Compound, Symmetry, System, Theory, Remark, Result
carbon-doped oxide (SiCOH) with two CH3 for every three Si (amorphous Si27C18O45H54 model), -, "reaction Si-O + HBr → Si-Br + H-O of one molecule with one Si-O bond, after reaction at a single site chosen for low TS energy (bond length 1.63 Å, attacked Si bound to 3 O and 1 C, leaving O bound to 2 Si at 140° to the reacting bond)", r²SCAN+rVV10, the glass is a bond-switching model, distance between the attacked Si and the leaving O 4.08 angstrom; Si(attacked)–Br(molecule) distance 2.22 angstrom; distance between the attacking molecule's bromine and the transferring hydrogen 2.98 angstrom; d(O_leaving–H_transferred) 0.97 angstrom
"Si(100)-(2×1), with one H on each dimer atom", -, "etch step H(g) → H (on its neighbour Si), with none of the surface's bonds parted (the first reaction of H• near the Si-Si back bond of (*Si)2SiH2; once the site has reacted with 1 H2), 1.18 nm² cell", r²SCAN+rVV10, -, "zero-point correction to ΔEr, infinitely separated reactants to product 0.15 eV"
substitutional Cl on one Si site 4.4 Å below the Si-terminated C54-TiSi2(111) surface, -, unit cell with a < b < c, rev-vdW-DF2, this method missed its lab check on pure metals; the clean surface is partly reconstructed, "incorporation energy of Cl in place of Si (Cl supplied by gaseous HCl minus ½ H2, displaced atom going to crystalline Si) 1.92 eV"
amorphous Ta2O5 with 4.7 OH/nm², -, "reaction O-[C4H12NSi]* + HfCl4 → O-HfCl3* + [C4H12NSi]Cl at a full inhibitor layer of bis(dimethylamino)dimethylsilane (bound by SiMe2(NMe2)2 + H* → SiC4H12N* + C2H7N; 3.1 per nm²), less one molecule per cell,, 1.27 nm² periodic slab model", optB88-vdW//r²SCAN+rVV10, not checked against measurements; one patch of a glass that a learned potential made; other bonds change too; the slab has a lower form, energy of the separated products relative to the separated reactants -0.67 eV
an intermediate of the gas-phase ligand exchange RhCl(CO)2 + AlH(CH3)2 → RhH(CO)2 + Al(CH3)2Cl, -, "singlet, with both the old and the new bonds", r²SCAN-D4//ωB97X-D3(BJ), not checked against measurements, "H(298 K) − ΣH(free reactants, 298 K) -243.0 kJ/mol"
gaseous RhI2, -, name: rhodium diiodide, PBE0-D3(BJ)//ωB97X-D3(BJ), a ground state's spin is unsure, change in electronic energy from quartet to doublet 0.15 eV
amorphous Ga-Zn-O with Ga:Zn = 1:1, -, "Zn atom (neighbours O at 1.93, 2.00 and 2.01 Å; H at 1.69 and 2.09 Å; nearest metal Ga at 3.11 Å; 1.69 Å from the defect) at an O vacancy holding two H (charge 0; as two H on metals; the missing O was bonded to 2 Ga and 1 Zn; nearest metals Ga at 1.8 Å, Zn at 1.9 Å, Ga at 2.2 Å, Zn at 3.2 Å and Ga at 3.2 Å)", HSE06 on r²SCAN geometries, such values missed their lab check; a learned potential made the glass, ⁶⁷Zn quadrupolar coupling constant C_Q -11.5 MHz; asymmetry ηQ of the quadrupole coupling tensor 0.22
Cu at the Σ11 (113)[1-10] symmetric tilt grain boundary in fcc Ir, -, "substituting for Ir, 2.72 solute atoms per nm²", LAK + Landauer transport, the same calculation in r2SCAN missed its lab check on pure metals' clean boundaries; may not be converged, segregation-induced change in GB specific resistance 0.15 fΩ m²; ASR (area-specific resistance) 0.448 fΩ m²; R̄ 47.3 %; Landauer–Büttiker conductance per unit area 1.056 ×10¹⁵ S/m²
titanium nitride (TiN), Fm-3m, Pt_i center, optB86b-vdW on r²SCAN geometries, not checked against measurements; it pushes an atom of N off its site, "dissolution energy of Pt, referenced to bulk Pt 10.81 eV"
the reaction O3* → O2* + O* on Ru(0001) precovered with 1.3 (EtCp) per nm², -, 1.59 nm² cell, rev-vdW-DF2, "this method missed its lab check on clean surfaces' barriers; an adsorbed state may be short-lived; only a state on top of the layer, and a chemisorbed one may have been missed; no saddle, as the path falls straight to the products; a reactant or product has no intact minimum; further bonds break past the saddle", proposed-path E_max relative to infinitely separated product adsorbates 0.97 eV
amorphous In-Ga-Zn oxide (In:Ga:Zn = 4:1:1), -, "In atom (bonded to 5 O; 2.63 Å from the defect) at interstitial H (charge +1; as a hydroxyl; nearest metals Zn at 2.5 Å, In at 2.6 Å, Ga at 2.6 Å, In at 2.7 Å and In at 3.0 Å)", DFT (r2SCAN), "such values missed their lab check, which had only other elements; a learned potential made the glass", ¹¹⁵In NMR quadrupolar coupling parameter C_Q 193 MHz; asymmetry ηQ of the quadrupole coupling tensor 0.31
V_OH defect (one H inside an O vacancy) in a-In-Ga-Zn-O with In:Ga:Zn = 1:1:2, -, "charge state -1, H–Zn bonds 1.62 and 1.66 Å, H–In bond 2.37 Å, shortest H–O distance 2.86 Å", DFT (r2SCAN), a learned potential made the glass; this method's wavenumbers just missed their lab check, highest H vibrational frequency in the harmonic approximation 1608 1/cm; H Bader charge -0.44 e
diamond-cubic Ge, -, "H_i center, total magnetization (μB): 1 for q = 0, 0 for q = -1, metastable minimum for q = 0", HISS, one charge is never the lowest (negative U); such values missed their lab check, "Franck–Condon relaxation energy in charge state 0 after a vertical transition from charge state -1 0.15 eV; Huang–Rhys factor in charge state 0, starting from the geometry of charge state -1 10; effective phonon energy ħΩ in charge state 0, along the 0/-1 configuration coordinate 14 meV; Franck–Condon relaxation energy in charge state -1 after a vertical transition from charge state 0 0.22 eV; Huang–Rhys factor in charge state -1, starting from the geometry of charge state 0 12; effective phonon energy ħΩ in charge state -1, along the 0/-1 configuration coordinate 18 meV"
"I atom transfer from adsorbed SiIN(CH3)2 to the Si-terminated NbSi2(10-12) surface, leaving SiN(CH3)2*", -, -, optB88-vdW//rev-vdW-DF2, the same calculation in rev-vdW-DF2 missed its lab check, Ea from the adsorbed reactant 0.46 eV
"gas-phase electron–IrOBr3 collision process yielding the IrOBr2⁺ fragment ion, a neutral Br atom and 2 free electrons", -, -, B2GP-PLYP-D3(BJ)//ωB97X-D3(BJ), not checked against measurements, "Eth (thermochemical, 0 K) 10.98 eV"
"a single Rh adatom at an A step (with a square microfacet), with Sb in every second site of its edge, of Rh(111)", -, -, transition-state theory on RPBE with PBEsol's prefactor, "the same calculation in r2SCAN+rVV10 missed its lab check on barriers; the adatom is metastable, as it's lower once it enters or rearranges the surface; the added element's arrangement is assumed", per-path rate constant for interlayer hopping down the step at 25 °C 0.38 s⁻¹; per-path rate constant for interlayer hopping down the step at 100 °C 140 s⁻¹; per-path rate constant for interlayer hopping down the step at 250 °C 130000 s⁻¹; per-path rate constant for interlayer hopping down the step at 400 °C 5.5e+06 s⁻¹
the third transition state in the aqueous cleavage of the Si-O bond of Si(OSiH3)2(OCH3)-OSiH3 (a cluster model of SiO2) by water (helped by H3PO4), -, "3 further explicit waters, etchant at 1 mol/L, associative path; at this point: H transfer", B3LYP-D4/C-PCM, -, Si(central)–O(leaving) bond length 1.641 angstrom; imaginary frequency (absolute value) 270 1/cm
the transition state of the gas-phase reaction MoH2Cp2 + cyclo[OSiH2OSiH2OSiH2OSiH2] → MoH(OSiH2OSiH2OSiH2OSiH3)Cp2, -, singlet path; second reactant: a molecular model of a siloxane ring of four Si; surface modeled: silica, ωB97X-D3(BJ), -, Si-H distance (forming bond) 1.56 angstrom; Mayer bond order of the forming Si-H bond 0.71
the gas-phase dissociation MoCpMe2 → MoMe2 + Cp, -, -, B2GP-PLYP-D3(BJ)//ωB97X-D3(BJ), not checked against measurements; a ground state's spin is unsure, bond dissociation energy (BDE) at 0 K 3.45 eV
SiC, P6_3mc, "single Shockley fault with Zhdanov notation (4,2) on (0001), 6H polytype, Zhdanov notation read towards the Si face, 3% tensile strain normal to the plane, work against the constant normal stress included", HSE06 on r²SCAN geometries, not checked against measurements, planar fault energy 1.9 mJ/m²
oxygen vacancy near the a-Al2O3/a-InGa3Zn2O8 interface, -, "4.9 Å into the amorphous InGa3Zn2O8 from interface 1, total charge +2, reaction: H in the O vacancy + H on a nearby anion → the vacancy + H2", HISS, one path at one site in one model; not checked against measurements, "ΔE‡ (forward) 1.27 eV; Ea,rev 0.00 eV; reaction energy ΔEr (EFS − EIS) 1.27 eV"
"La–Ga co-doped polar o-phase Hf0.5Zr0.5O2 (Pca2_1) with La on 3.12% and Ga on 3.12% of cation sites, compensated by vacancies on 1.56% of O sites", -, "σ = 0, one Hf15Zr15LaGaO63 SQS supercell, coherent polarization reversal with polar/spacer layer exchange", DFT-PBEsol, the same calculation in r2SCAN+rVV10 missed its lab check; another path to the same state is lower; real films switch at far lower fields, "Ec (intrinsic, max. path slope, forward) 12.3 MV/cm; intrinsic coercive field from the maximum slope of the switching path, backward 12.9 MV/cm"
zinc-blende GaP, -, "C_Ga center, under the most favourable growth conditions for the dopant, Δμ_C = 0 eV and Δμ_Ga = -1.05 eV relative to the elemental phases", r²SCAN with HSE06 band edges, not converged with the cell's size; not checked against measurements, charge-state -2 formation energy (EF at the VB maximum) 7.52 eV
the reaction HCO* → CH* + O* on Si-terminated hexagonal MoSi2(10-11), -, -, optB88-vdW//rev-vdW-DF2, not checked against measurements, "reaction energy relative to isolated adsorbed species, without coadsorbate interactions -0.96 eV"
~20 Å melt-quenched TaN barrier between hcp Ru(0001) contacts, -, "lowest total energy among 3 small samples, stack order bottom → top, close-packed rows aligned parallel", PBEsol + Landauer transport, the same calculation in r2SCAN missed its lab check on sharp joins of pure metals; a learned potential made the glass, ASR (area-specific resistance) 6.38 fΩ m²; R̄ 91.5 %; Landauer–Büttiker conductance per unit area 0.1433 ×10¹⁵ S/m²
gaseous bis(cyclopentadienyl)dimethyltitanium (TiCp2Me2), -, "C atom (bonded to 3 H and Ti; one of 2 alike), free gas-phase molecule", r²SCAN on r²SCAN+rVV10 geometries, -, Bader charge on C in the ground state -0.39 e; atoms-in-molecules (AIM) charge on C with the core vacancy present and its charge counted -1.19 e
an isolated pair of neutral Cr and Y atoms, -, "lowest electronic state found, positive if the Y end is positive", scalar-relativistic r²SCAN, -, dipole moment function μ(R) at R = 1.2 Å 0.06 D; dipole moment function μ(R) at R = 1.3 Å 0.21 D; dipole moment function μ(R) at R = 1.4 Å 0.47 D; dipole moment function μ(R) at R = 1.5 Å 0.85 D; dipole moment function μ(R) at R = 1.6 Å 2.69 D; dipole moment function μ(R) at R = 1.8 Å 2.80 D
amorphous SiO2 with 4.1 OH/nm², -, "reaction Ru(acac)2(CO)2 → Ru(acac)2(CO)* + CO (Ru(acac)2(CO)2 = bis(acetylacetonato)dicarbonylruthenium) at a full inhibitor layer of (dimethylamino)trimethylsilane (bound by SiMe3(NMe2) + H* → SiC3H9* + C2H7N; 2.8 per nm²), less one molecule per cell,, 1.45 nm² periodic slab model", r²SCAN+rVV10, an unconfirmed saddle; one patch of a glass that a learned potential made; the slab has a lower form, d(Ru–O) of the reacting pair at the TS 2.89 angstrom; d(Ru–C) of the reacting pair at the TS 2.79 angstrom
the reaction MoCl4* → MoCl3* + Cl* on Mo(110) precovered with 7.1 NH per nm², -, 1.12 nm² cell, rev-vdW-DF2, "this method missed its lab check on clean surfaces' barriers; the layer has a lower arrangement that the search missed; the barrier may be far too high, as the path may not begin at the reactant's lowest pose; the layer rearranges into a higher form than its reference, and a lower one may exist; the search may have missed a lower arrangement of the layer", "saddle-point energy with respect to the gaseous reactant -4.51 eV; change in apparent activation energy relative to the clean surface, both measured from the gas phase 1.06 eV"
the gas-phase dissociation TiFCl → TiF + Cl, -, -, PBE0-D3(BJ)//ωB97X-D3(BJ), not checked against measurements, bond dissociation energy (BDE) at 0 K 4.89 eV
amorphous HfO2 with 6.7 OH per nm², -, "bis(ethylcyclopentadienyl)ruthenium adsorbed on a full inhibitor layer of ethanol (bound by EtOH + OH* → C2H5O* + H2O; 5.9 per nm²), less one molecule per cell,, 1.19 nm² cell", ωB97M-V//r²SCAN+rVV10, not checked against measurements; one patch of a glass that a learned potential made, "molecular adsorption energy, E(surface + molecule) − E(surface) − E(molecule) -1.04 eV"
perovskite-type LaYbO3, -, "SG Pnma, σij = 0, pseudocubic a ≤ b ≤ c", DFT-PBEsol, the same calculation in PBEsol on the r2SCAN+rVV10 structure missed its lab check, aa component of the electronic dielectric tensor 4.72; electronic dielectric constant ε∞ along b 4.72; high-frequency dielectric constant along c 4.50